GGA-PBE predicts that V2ReRu (Fm-3m, No. 225) has a lowest optical phonon at the zone centre (negative if imaginary) of 155.6 cm⁻¹.